Computed values

transition-state theory on RPBE//r2SCAN+rVV10 run on low-cristobalite SiO2(101) surface with 4.9 F per 100 Å², etch step (*O)3SiF + CF3(g) → (*O)2SiF(CF3) + *O• (CF3• breaking the Si-O back bond, from the Si side), 1.63 nm² surface cell (remark: r2SCAN+rVV10 missed its lab check on barriers; a lower path may exist; semilocal DFT tends to lower or remove radicals' barriers) finished: log10(r/s⁻¹) for barrier crossing per vacant site from the gas at 1 Torr and 25 °C = -42.8, log10(r/s⁻¹) for barrier crossing per vacant site from the gas at 1 Torr and 250 °C = -23.6, log10(r/s⁻¹) for barrier crossing per vacant site from the gas at 1 Torr and 600 °C = -13.2
transition-state theory on RPBE//r2SCAN+rVV10 run on Ge(111):H (1 H per top Ge), etch step (*Ge)GeH3 + H2O(g) → *GeH + GeH3(OH)(g) (H2O breaking the last Ge-Ge back bond), 1.25 nm² surface cell (remark: r2SCAN+rVV10 missed its lab check on barriers) finished: log10(r/s⁻¹) for barrier crossing per vacant site from the gas at 1 Torr and 25 °C = -27.1, log10(r/s⁻¹) for barrier crossing per vacant site from the gas at 1 Torr and 250 °C = -14.8, log10(r/s⁻¹) for barrier crossing per vacant site from the gas at 1 Torr and 600 °C = -8.1
transition-state theory on rev-vdW-DF2//r2SCAN+rVV10 run on H-covered Ge(001)-2×1, reaction GeH4(g) + H* → GeH3* + H2(g) (exchange with a surface group; the molecule's Ge atom gives one of its own H atoms to the leaving group, and takes the surface's) at a surface Sn atom next to Ge, 2.56 nm² cell (remark: not checked against measurements) finished: log10(rate/s⁻¹) per free site from the gas at 1 Torr, 300 °C = -10.6, log10(rate/s⁻¹) per free site from the gas at 1 Torr, 400 °C = -8.3, log10(rate/s⁻¹) per free site from the gas at 1 Torr, 500 °C = -6.5, log10 k (s⁻¹) for barrier crossing from the adsorbed state, 300 °C = -2.7
transition-state theory on rev-vdW-DF2//r2SCAN+rVV10 run on otherwise H-covered Si(110), reaction Si2H6(g) → Si2H5* + H* (dissociative adsorption) at two top atoms that face each other across a trough (bare Si and bare Si), 1.25 nm² cell (remark: r2SCAN+rVV10 missed its lab check on barriers; a barrierless path may exist) finished: log10(rate/s⁻¹) per free site from the gas at 1 Torr, 400 °C = 4.2, log10(rate/s⁻¹) per free site from the gas at 1 Torr, 600 °C = 3.9, log10(rate/s⁻¹) per free site from the gas at 1 Torr, 800 °C = 3.8, log10(rate/s⁻¹) per free site from the gas at 1 Torr, 1000 °C = 3.7
transition-state theory on r2SCAN+rVV10 run on β-Si3N4(0001) (OH: 6.0 nm⁻², NH: 6.0 nm⁻²), etch step (*N)SiF3 + HF(g) → *NH + SiF4(g) (HF breaking the last Si-N back bond, with a neighbouring group of the surface as the proton's relay; once the site has reacted with 2 HF), 1.50 nm² surface cell (remark: this method missed its lab check on barriers; a lower path may exist; the surface is metastable, as it has a lower form) finished: log10(r/s⁻¹) for barrier crossing per vacant site from the gas at 1 Torr and 250 °C = -10.9, log10(r/s⁻¹) for barrier crossing per vacant site from the gas at 1 Torr and 600 °C = -5.7, log₁₀ of the surface reaction rate constant k (s⁻¹) from the adsorbed state at 25 °C = -21.2, log₁₀ of the surface reaction rate constant k (s⁻¹) from the adsorbed state at 250 °C = -6.9, log₁₀ of the surface reaction rate constant k (s⁻¹) from the adsorbed state at 600 °C = 0.6
transition-state theory on RPBE//r2SCAN+rVV10 run on clean InP(001)-(2×4) in the mixed-dimer model, reaction CCl4(g) → CCl3* + Cl* (dissociative adsorption; CCl3 goes to the P atom and Cl to the In atom) at the two atoms of one dimer (bare In and bare P), 2.77 nm² surface cell (remark: r2SCAN+rVV10 missed its lab check on barriers) finished: log10(rate/s⁻¹) per free site from the gas at 1 Torr, 400 °C = -0.5, log10(rate/s⁻¹) per free site from the gas at 1 Torr, 550 °C = 0.1, log10(rate/s⁻¹) per free site from the gas at 1 Torr, 700 °C = 0.6
transition-state theory on rev-vdW-DF2//r2SCAN+rVV10 run on fluorinated α-Al2O3(0001), with 15.3 F per nm², ligand transfer F* + SiCl4 → Cl* + SiFCl3, which hands Cl to a top Al atom (originally bonded to 3 O and 3 F; already with 2 Cl in place of as many F), 1.37 nm² cell (remark: r2SCAN+rVV10 missed its lab check on barriers; a higher saddle may lie on the way; a lower path may exist; a surface atom is also pulled from its site) finished: log10(rate/s⁻¹) per free site, from the gas at 1 Torr and 150 °C = -22.7, log10(rate/s⁻¹) per free site, from the gas at 1 Torr and 250 °C = -17.8, log10(rate/s⁻¹) per free site, from the gas at 1 Torr and 350 °C = -14.4, log10 k (k in s⁻¹) at 150 °C, starting from the adsorbed state = -14.8, log10 k (k in s⁻¹) at 250 °C, starting from the adsorbed state = -9.4, log10 k (k in s⁻¹) at 350 °C, starting from the adsorbed state = -5.7
transition-state theory on r2SCAN+rVV10 run on clean GaAs(110), strained by −1.5% in its plane, reaction AsH3(g) → AsH2* + H* (dissociative adsorption; AsH2 goes to the Ga atom and H to the As atom) at two bonded surface atoms (bare Ga and bare As), 1.31 nm² cell (remark: this method missed its lab check on barriers) finished: log10(rate/s⁻¹) per free site from the gas at 1 Torr, 400 °C = -1.5, log10(rate/s⁻¹) per free site from the gas at 1 Torr, 550 °C = -0.6, log10(rate/s⁻¹) per free site from the gas at 1 Torr, 700 °C = 0.0, log10 k (s⁻¹) for barrier crossing from the adsorbed state, 400 °C = 4.4, log10 k (s⁻¹) for barrier crossing from the adsorbed state, 550 °C = 5.9, log10 k (s⁻¹) for barrier crossing from the adsorbed state, 700 °C = 7.0
transition-state theory on r2SCAN+rVV10 run on TiN(111) surface with every next-layer N site occupied by NH, reaction N-TiI3* + NH3 → N-TiI2(NH2)* + HI (co-reactant's ligand exchange; following N-H* + TiI4 → N-TiI3* + HI; the grafted Ti is bonded to one N and two NH of the surface), 0.93 nm² surface cell (remark: this method missed its lab check on barriers; a higher saddle may lie on the way; the products lie above the transition state; the reference surface isn't in its lowest form) finished: log10(rate/s⁻¹) per free site from the gas at 1 Torr, 100 °C = -10.3, log10(rate/s⁻¹) per free site from the gas at 1 Torr, 200 °C = -7.6, log10(rate/s⁻¹) per free site from the gas at 1 Torr, 300 °C = -5.8, log10(rate/s⁻¹) per free site from the gas at 1 Torr, 400 °C = -4.4, log10 k (s⁻¹) for barrier crossing from the adsorbed state, 100 °C = -9.9, log10 k (s⁻¹) for barrier crossing from the adsorbed state, 200 °C = -5.2
transition-state theory on rev-vdW-DF2//r2SCAN+rVV10 run on adsorbate-free β-Ga2O3(010), etch step CF3I(g) → CF3 (on 1 O) + I (on 2 Ga), with the surface's Ga-O formed, and Ga-O and Ga-O parted (CF3I breaking its C-I bond), 1.37 nm² surface cell (remark: not checked against measurements; the surface is metastable, as it has a lower form) finished: log10(r/s⁻¹) for barrier crossing per vacant site from the gas at 1 Torr and 250 °C = -5.4, log10(r/s⁻¹) for barrier crossing per vacant site from the gas at 1 Torr and 600 °C = -2.6, log₁₀ of the surface reaction rate constant k (s⁻¹) from the adsorbed state at 25 °C = -12.6, log₁₀ of the surface reaction rate constant k (s⁻¹) from the adsorbed state at 250 °C = -1.8, log₁₀ of the surface reaction rate constant k (s⁻¹) from the adsorbed state at 600 °C = 3.9